First-principles data

HSE06 run on Cs2Pb2STe2 [C2/m], neutral Pb vacancy defect, 28-atom supercell, elemental reference states (remark: doubtful: it includes the strain energy of another functional's geometry) finished: formation energy = 1.12 eV
BEEF-vdW run on FeRh2Pt [P4/mmm], neutral Rh-on-Pt antisite defect, 32-atom supercell, elemental reference states (remark: doubtful: it includes the strain energy of another functional's geometry) finished: formation energy = 0.22 eV
PET-MAD-S 1.6 (machine-learned potential) run on FrLiHgSe2 [I-4m2] finished: C44 = 14.91 GPa, ν_VRH = 0.247, vL (polycrystal) = 2.633 km s⁻¹, shear sound speed (polycrystalline) = 1.525 km s⁻¹, Debye temperature from elastic constants = 161.7 K
r2SCAN run on HfZr2V2N5 [R-3m], neutral N vacancy defect (next to 6 Zr), 40-atom simulation cell (remark: doubtful) finished: average displacement of first-nearest-neighbor atoms away from the defect site = 0.003 Å, largest displacement magnitude among host-lattice atoms = 0.088 Å
SevenNet-l3i5 (machine-learned potential) run on Mg3Cd3S4Te2 [Pm], neutral S vacancy defect (next to 3 Cd and 1 Mg), 24-atom supercell, elemental reference states finished: formation energy = 2.55 eV
PBEsol run on zinc telluride, P replacing Zn, 1 in every 16 substituted finished: total magnetic moment per cell = 0.926 Bohr magnetons, maximum local spin moment = 0.316 Bohr magnetons
HSE06 run on (100)-oriented orthorhombic lithium thioindate surface, d_slab = 13.8 Å finished: computed band-gap energy = 2.79 eV; vs lab value: bulk LiInS2 (orthorhombic, Pna21): band gap 3.57 eV (direct)
vdW-DF-cx run on WCoGe2Si2 [P4/mmm] finished: near-Fermi-level density of states (DOS, window half-width ≈ 0.4 eV) = 0.373 states/eV per atom
HISS+SOC run on theta-Al2Cu [I4/mcm] finished: near-Fermi-level density of states (DOS, window half-width ≈ 0.4 eV) = 0.272 states/eV per atom
optB86b-vdW run on (100)-oriented CoAlGe surface [P4/nmm], d_slab = 11.7 Å finished: near-Fermi-level density of states (DOS, window half-width ≈ 0.2 eV) = 0.554 states/eV per atom, spin polarization near the Fermi level = 2.74 %, maximum local spin moment = 0.133 Bohr magnetons
HSE06 run on RbGaF3 [P-1] finished: computed minimum vertical band gap = 6.585 eV
PBEsol run on CoPdNi2 [I-4m2] finished: lowest q = 0 optical phonon frequency ν_opt (minus sign if imaginary) = 166.2 cm-1